According to r²SCAN, an O atom (bonded to 2 Ga and 1 Zn; 2.74 Å from the defect) at an O vacancy holding two H (charge 0; as two H on metals; the missing O was bonded to 1 In, 1 Ga and 1 Zn; nearest metals Ga at 1.8 Å, Zn at 2.2 Å, In at 2.3 Å, Zn at 2.8 Å and Ga at 3.6 Å) in InGaZnO4 (amorphous) (remark: such values missed their lab check; a learned potential made the glass; includes a lasting rearrangement of the glass) has a ¹⁷O quadrupole coupling constant (C_Q) of 4.75 MHz and a ηQ of 0.40.